Computed values

MgO8P2Sn (space group C2/m) by r2SCAN shifted to the HSE06 gap -> refractive index for 589 nm light polarised parallel to the b-axis 1.67, RI at 589 nm (vibration direction 27° from a) 1.68, index of refraction at 589 nm for light polarized 29° from the c-axis 1.72
InCrO3 (space group R-3) by r2SCAN+U shifted to the HSE06 gap -> refractive index at 589 nm (E ⊥ c) 2.17, index of refraction for c-polarized light (589 nm) 2.13
Ca2O4Ti (space group Fddd) by r2SCAN shifted to the HSE06 gap -> a-axis refractive index at 589 nm 1.87, refractive index for 589 nm light polarised parallel to the b-axis 1.93, index of refraction for c-polarized light (589 nm) 1.85
LiO8PtS2 (space group C2/m) by r2SCAN shifted to the HSE06 gap -> index of refraction at 589 nm for light polarized 25° from the c-axis 1.88, refractive index for 589 nm light polarised parallel to the b-axis 1.96, RI at 589 nm (vibration direction 31° from a) 1.98
CrN4Y2 (space group P21/m) by r2SCAN shifted to the HSE06 gap -> refractive index for 589 nm light polarised parallel to the b-axis 2.84, RI at 589 nm (vibration direction 46° from a) 2.96, index of refraction at 589 nm for light polarized 28° from the c-axis 3.02
C20H24N2O6S2 (space group P-1) by r2SCAN+rVV10 shifted to the HSE06 gap -> principal refractive index at 589 nm (35° from b) 1.62, RI at 589 nm (vibration direction 25° from a) 1.80, index of refraction at 589 nm for light polarized 29° from the c-axis 1.86
Br4GaRb2Tl (space group P2/m) by r2SCAN+rVV10 shifted to the HSE06 gap -> RI (589 nm, ⊥ bc plane) 1.94, refractive index for 589 nm light polarised parallel to the b-axis 1.96, index of refraction for c-polarized light (589 nm) 1.96
K2MgP2S6 (space group P21/c) by r2SCAN+rVV10 shifted to the HSE06 gap -> refractive index at 589 nm approximately along c* 2.04, refractive index for 589 nm light polarised parallel to the b-axis 2.16, RI at 589 nm (vibration direction 8° from a) 2.24
B3O6Sb (space group C2) by r2SCAN shifted to the HSE06 gap -> refractive index for 589 nm light polarised parallel to the b-axis 1.74, RI at 589 nm (vibration direction 45° from a) 1.79, index of refraction at 589 nm for light polarized 30° from the c-axis 1.91
CdSb6S8I4 (space group P-1) by r2SCAN+rVV10 shifted to the HSE06 gap -> RI at 589 nm (vibration direction 51° from a) 2.98, RI at 589 nm (vibration direction 49° from a) 3.40, index of refraction at 589 nm for light polarized 38° from the c-axis 3.61
HfN6Sr7 (space group Pbcn) by r2SCAN shifted to the HSE06 gap -> a-axis refractive index at 589 nm 2.60, refractive index for 589 nm light polarised parallel to the b-axis 2.55, index of refraction for c-polarized light (589 nm) 2.58
Ruddlesden-Popper Fe2O6Sr3 by r2SCAN+U shifted to the HSE06 gap -> refractive index at 589 nm (E ⊥ c) 2.12, index of refraction for c-polarized light (589 nm) 2.02
C26H20Eu2N4O18 (space group P-1) by r2SCAN+rVV10 shifted to the HSE06 gap -> RI at 589 nm (vibration direction 54° from a) 1.59, principal refractive index at 589 nm (31° from b) 1.87, RI at 589 nm (vibration direction 42° from a) 1.93
AgCsF6Na (space group C2) by r2SCAN shifted to the HSE06 gap -> index of refraction at 589 nm for light polarized 41° from the c-axis 1.68, refractive index for 589 nm light polarised parallel to the b-axis 1.70, RI at 589 nm (vibration direction 40° from a) 1.80
Cl6CrNaPb (space group P-31c) by r2SCAN+U+rVV10 shifted to the HSE06 gap -> refractive index at 589 nm (E ⊥ c) 2.00, index of refraction for c-polarized light (589 nm) 1.92
K3Na2O6Re (space group C2/m) by r2SCAN shifted to the HSE06 gap -> refractive index for 589 nm light polarised parallel to the b-axis 2.04, refractive index (589 nm, nearly ⊥ bc plane) 2.04, index of refraction at 589 nm for light polarized 4° from the c-axis 2.05